DFT results

polar orthorhombic (Pca21) ZrO2 with Sc on 12.5% of the cation sites and Nb on 12.5% of the cation sites, stress-free, one quasi-random Zr24Sc4Nb4O64 cell by DFT-HSE06 (remark: not checked against measurements) → calculated E_gap (counting any defect levels) 4.69 eV
monoclinic (P21/c) HfO2 with Al on 12.5% of the cation sites, Ge on 6.25% of the cation sites and compensating vacancies on 3.12% of the O sites, stress-free, one quasi-random Hf26Al4Ge2O62 cell by r²SCAN+rVV10 (remark: not checked against measurements) → calculated E_gap (counting any defect levels) 3.97 eV
Pca2₁ HfO2 with 3.12% Ba on cation sites, compensated by vacancies on 1.56% of O sites, in-plane lattice fixed to the polar phase's (001) plane at -3% biaxial strain, most stable orientation of this phase, one Hf31BaO63 special quasirandom structure by DFT-r2SCAN (remark: not checked against measurements) → calculated E_gap (counting any defect levels) 4.61 eV
rock salt ZnO with Li on 4.17% of the cation sites and In on 4.17% of the cation sites, stress-free, one quasi-random Zn44Li2In2O48 cell by HSE06 on r²SCAN+rVV10 geometries (remark: this method missed its lab check) → calculated E_gap (counting any defect levels) 2.74 eV
TiO2 in the rutile structure with Al on 4 of the Ti sites and vacancies on 2 of the O sites in 16 formula units, lowest-energy configuration in the search, zero-stress geometry, symmetry C2/m by r²SCAN+rVV10 (remark: not checked against measurements) → calculated E_gap 2.69 eV
4H hexagonal NdInO3, stress-free, space group P31c by HSE06 on r²SCAN+rVV10 geometries (remark: not checked against measurements; the 4H hexagonal cell is probably only metastable; the 4H hexagonal cell's phonons weren't tested; 4f levels left out) → calculated E_gap 4.36 eV
antiparallel bilayer of Bi2Se3 on InSe in AbbA BaCbA stacking, registry given bottom first, anions in caps, strained to a shared lattice constant a by DFT (LDA) (remark: not checked against measurements) → calculated E_gap 0.65 eV
3-layer stack of BN in Ab Bc Cb stacking, registry given bottom first, anions in caps by HSE06 on r²SCAN+rVV10 geometries (remark: not checked against measurements) → calculated E_gap 5.58 eV
O-deficient Ca-doped monoclinic ZrO2 (P21/c), 3.12% of cations replaced by Ca, 1.56% of O sites vacant to balance the dopant and 1.56% more vacant and uncompensated, relaxed lattice parameters and positions (zero stress), one Zr31CaO62 SQS, no configurational averaging by HSE06 on r²SCAN+rVV10 geometries (remark: not checked against measurements) → calculated E_gap (counting any defect levels) 2.33 eV
calcium-doped ZrO2, antipolar orthorhombic phase (Pbca), 3.12% of cation sites doped, 1.56% of oxygen sites vacant as compensation, in-plane lattice fixed to the polar phase's (001) plane at -3% biaxial strain, most stable orientation of this phase, one Zr31CaO63 special quasirandom structure by r²SCAN+rVV10 (remark: not checked against measurements) → calculated E_gap (counting any defect levels) 4.10 eV
wz-Al0.75Sc0.25N with a cation-site Lu concentration of 8.33%, relaxed lattice parameters and positions (zero stress), one Al32Sc12Lu4N48 SQS, no configurational averaging by DFT-HSE06 (remark: this method missed its lab check) → calculated E_gap (counting any defect levels) 4.66 eV
rock salt Al0.83Sc0.17N with Ga on 16.7% of the cation sites, stress-free, one quasi-random Al32Sc8Ga8N48 cell by HSE06 on r²SCAN+rVV10 geometries (remark: this method missed its lab check) → calculated E_gap (counting any defect levels) 3.62 eV